DFT results

| compound | symmetry | system | method | remark | EA [eV] |
|---|---|---|---|---|---|
| KIBr2 | R-3m | (11-20) surface, 7.9 Å film | HISS | - | 3.44 |
| KZnP | P63/mmc | (11-20) surface, film thickness 4.0 Å | r²SCAN+rVV10 | - | 1.59 |
| Na5Cl4Br | C2/m | (010) surface, film thickness 4.0 Å | HSE06 | - | 1.76 |
| HgBiAs | P3m1 | (11-20) surface, film thickness 4.1 Å | LDA | - | 4.36 |
| BaCaO2 | Pnma | (010) surface, 3.7 Å film | PBEsol | - | 0.99 |
| YWN3 | Cmcm | (001) surface, film thickness 12.0 Å | EV93 | - | 4.17 |
| Ga5P4Sb | Cm | (010) surface, film thickness 5.9 Å | PBEsol | - | 5.00 |
| CdSn2O2Br2 | C2/m | 2D sheet, layer count 2 | rVV10 | - | 3.89 |
| monoclinic aluminum niobate | - | (001) surface, film thickness 12.3 Å | PBEsol | - | 3.59 |
| CaZnAs | C2/m | (010) surface, film thickness 4.2 Å | r²SCAN+rVV10 | - | 2.79 |
| In4AlPSb4 | Imm2 | (100) surface, film thickness 6.7 Å | r²SCAN+SOC | - | 4.42 |
| VPt4S3Se7 | Cm | 2D sheet, layer count 2 | r²SCAN+D3(BJ) | doubtful | 5.22 |
| cesium dibromoiodide | R-3m | (10-10) surface, film thickness 11.1 Å | r²SCAN+D4+SOC | - | 3.82 |
| NaMoO3F | P21/m | (010) surface, film thickness 3.7 Å | LDA | - | 4.55 |
| MgGaAs | C2 | (100) surface, film thickness 7.4 Å | PBEsol | - | 4.43 |
| SrMgSe2 | R-3m | (11-20) surface, film thickness 10.3 Å | r²SCAN+SOC | - | 2.34 |
| ScGa2N3 | Cmc21 | (110) surface, 9.7 Å film | PBEsol | - | 2.66 |
| Ca2WO5 | C2 | (001) surface, film thickness 10.7 Å | HSE06 | - | 1.25 |
| CsH2N | P21/m | (110) surface, film thickness 9.6 Å | r2SCAN | - | 0.62 |
| TaMo3ReS10 | - | W substituting for Mo (site 3 of 3) in a sheet, 1 in 6 | PBEsol | - | 4.58 |
| SnSiGe2 | Imm2 | (110) surface, d_slab = 11.8 Å, hydrogen termination | LAK | - | 3.25 |
| copper(III) fluoride | - | 2D sheet | HISS | - | 8.11 |
| SrAl2Te4 | I422 | (100) surface, 8.2 Å film | HSE06 | - | 3.29 |
| marrite (AgPbAsS3) | - | (001) surface, film thickness 3.6 Å | HSE12 | - | 3.19 |
| Na2LiRhH6 | Fm-3m | (110) surface, film thickness 7.6 Å | HSEsol | - | 2.39 |
| PbCuF4 | C2/m | (010) surface, 8.6 Å film | HSE06 | - | 5.40 |
| CuBi3O6 | P2/m | (110) surface, film thickness 9.5 Å | HSE06 | - | 4.66 |
| KHBr2 | P63/mmc | (11-20) surface, film thickness 12.8 Å | HSEsol | - | 1.61 |
| Mg2Nb2O7 | C2/m | (110) surface, film thickness 15.5 Å | LDA | - | 4.61 |
| Ba2Ag2S2Se | C2/m | (001) surface, film thickness 5.9 Å | HLE16 | - | 2.55 |
| NaMg2AlSe4 | I-42m | (100) surface, film thickness 6.3 Å | r2SCAN | - | 3.53 |
| CdI2-type vanadium(II) bromide | - | 2D sheet, layer count 2 | LDA | not the ground state | 3.85 |